Computed values

a-As₀.₆Te₀.₄; r2SCAN+D3 (remark: a learned potential made the glass); calculated E_g excluding tail states 1.02 eV
a-As₅Ga₁₅Ge₄₀S₄₀; HSE06 (remark: a learned potential made the glass); calculated E_g excluding tail states 1.95 eV
a-As₂₄Ga₁₀Ge₁₁.₅S₃₄.₉Se₁₉.₆; HSE06 (remark: a learned potential made the glass); calculated E_g excluding tail states 2.44 eV
a-As₂₇S₅₉Si₁₄; r2SCAN+D3 (remark: a learned potential made the glass); calculated E_g excluding tail states 2.29 eV
a-Ga₁₃Ge₁₉S₆₈; r2SCAN+D3 (remark: a learned potential made the glass); calculated E_g excluding tail states 2.24 eV
a-As₄₄Ge₁₅Te₄₁; r2SCAN+D3 (remark: a learned potential made the glass); calculated E_g excluding tail states 1.09 eV
amorphous As42Te47.6Se10.4; HSE06 (remark: a learned potential made the glass); calculated E_g excluding tail states 1.45 eV
a-As₂₇S₅₃Si₂₀; HSE06 (remark: a learned potential made the glass); calculated E_g excluding tail states 2.85 eV
a-As₂₄Ge₁₁.₅S₃₈.₇Te₂₅.₈; r2SCAN+D3 (remark: a learned potential made the glass); calculated E_g excluding tail states 1.51 eV
a-As₂₇Ge₁₈S₉.₃Te₄₅.₆; HSE06 (remark: a learned potential made the glass); calculated E_g excluding tail states 1.41 eV
a-Ga₁₅Ge₂₅S₆₀; HSE06 (remark: a learned potential made the glass); calculated E_g excluding tail states 2.82 eV
amorphous Ge36As19S45; HSE06 (remark: a learned potential made the glass); calculated E_g excluding tail states 2.16 eV